Simulation summary

the reaction RhCp(CO)2* + H* → Rh(CO)2* + CpH* on Rh(100) was studied in harmonic transition-state theory on r²SCAN+rVV10//rev-vdW-DF2 (remark: the same calculation in rev-vdW-DF2 missed its lab check on barriers; an adsorbate's ring lies on the surface, and has nearly left its metal; the saddle is only one stage's, and another may be higher; DFT didn't follow the whole path), where its log10 of the forward rate constant in s⁻¹ at 200 °C, per site at unit coverages equals 0.8, its log10 of the forward rate constant in s⁻¹ at 300 °C, per site at unit coverages equals 2.9 and its log10 of the forward rate constant in s⁻¹ at 400 °C, per site at unit coverages equals 4.4. the reaction Ru(C6H6)(chd)* + O* → Ru(C6H6)* + cyclo[CH(O)CH2CH2CHCHCH]* on Ru(10-11) (chd: 1,3-cyclohexadiene) was studied in harmonic transition-state theory on optB88-vdW//rev-vdW-DF2 (remark: the same calculation in rev-vdW-DF2 missed its lab check on barriers; the path may rise further; only an estimate, as no saddle converged), where its log10 of the forward rate constant in s⁻¹ at 200 °C, per site at unit coverages equals -1.2, its log10 of the forward rate constant in s⁻¹ at 300 °C, per site at unit coverages equals 1.3 and its log10 of the forward rate constant in s⁻¹ at 400 °C, per site at unit coverages equals 3.2. the reaction Mo(CH2CHCH2)Cp(CO)2* → Mo(cyclo[CCHCHCHCH])(CH2CHCH2)(CO)2* + H* on Mo(321) precovered with 10.8 NH per nm² (1.67 nm² cell) was studied in harmonic transition-state theory on rev-vdW-DF2 (remark: this method missed its lab check on clean surfaces' barriers; an adsorbed state may be short-lived; it may split as it lands; the barrier may be far too high, as the top wasn't joined to the reactant; no saddle, as the path falls straight to the products; may be too fast, as any rise to the separated fragments isn't counted), where its log₁₀ of the forward rate constant k_f (s⁻¹) at 200 °C equals 5.5, its log₁₀ of the forward rate constant k_f (s⁻¹) at 300 °C equals 6.5 and its log₁₀ of the forward rate constant k_f (s⁻¹) at 400 °C equals 7.2. Within harmonic transition-state theory on RPBE//rev-vdW-DF2, IrO(chd)* → IrO* + chd* on the Ir(211) surface (chd: 1,3-cyclohexadiene) (remark: an adsorbate's ring lies on the surface, and has nearly left its metal; DFT didn't follow the whole path) is found to have a log₁₀ of the forward rate constant k_f (s⁻¹) at 200 °C of 11.9, a log₁₀ of the forward rate constant k_f (s⁻¹) at 300 °C of 12.1 and a log₁₀ of the forward rate constant k_f (s⁻¹) at 400 °C of 12.2.